- cubic Ba2C6CdOs (space group #225): DFT-LDA average DOS within approximately ±0.2 eV of the Fermi level 0.568 states/eV per atom
- orthorhombic CoNiW2 (space group #47): GGA-PBE average DOS within approximately ±0.2 eV of the Fermi level 0.735 states/eV per atom, average Fermi velocity 3.735 10⁵ m/s
- hcp W: r²SCAN average DOS within approximately ±0.2 eV of the Fermi level 0.861 states/eV per atom
- C40 TaSi2 (space group P6222): optB88-vdW average DOS within approximately ±0.2 eV of the Fermi level 0.333 states/eV per atom
- orthorhombic Si2VZr (space group #47), lattice parameters set to NbVSi2 values: GGA-PBEsol average DOS within approximately ±0.2 eV of the Fermi level 0.642 states/eV per atom
- trigonal AgCuIr (space group #156): r²SCAN average DOS within approximately ±0.2 eV of the Fermi level 0.699 states/eV per atom
- orthorhombic NbP2Ta (space group #25), uniaxial ε_[010] = +2%, ε_⊥ = 0: GGA-PBEsol (remark: doubtful) average DOS within approximately ±0.2 eV of the Fermi level 0.105 states/eV per atom
- hexagonal MnNi2Sb (space group #194): WC average DOS within approximately ±0.2 eV of the Fermi level 0.611 states/eV per atom, spin polarisation near the Fermi level -8.15 %, maximum local spin moment 3.660 Bohr magnetons
- orthorhombic GeMoSi3Ti3 (space group #25), -2.4% isotropic strain within the (001) plane: GGA-PBEsol average DOS within approximately ±0.2 eV of the Fermi level 0.615 states/eV per atom, ΔE vs. the undeformed cell 8.537 meV/atom, average in-plane stress (σ_xx + σ_yy)/2 (tensile > 0) -3.417 GPa
- monoclinic As4Pd3PtSr2 (space group #8), -1.2% isotropic strain within the (001) plane: GGA-PBE average DOS within approximately ±0.2 eV of the Fermi level 0.440 states/eV per atom, ΔE vs. the undeformed cell 2.832 meV/atom, average in-plane stress (σ_xx + σ_yy)/2 (tensile > 0) -1.844 GPa
- FeGa2Te4 (space group P-42m), +3% biaxial strain in the (001) plane: GGA-PBEsol (remark: not the ground state) average DOS within approximately ±0.2 eV of the Fermi level 0.475 states/eV per atom, spin polarisation near the Fermi level -64.73 %, maximum local spin moment 3.032 Bohr magnetons, ΔE vs. the undeformed cell 7.861 meV/atom, average in-plane stress (σ_xx + σ_yy)/2 (tensile > 0) 1.397 GPa
- orthorhombic NiW5 (space group #65), under 7.5 GPa: PW91 average DOS within approximately ±0.2 eV of the Fermi level 0.783 states/eV per atom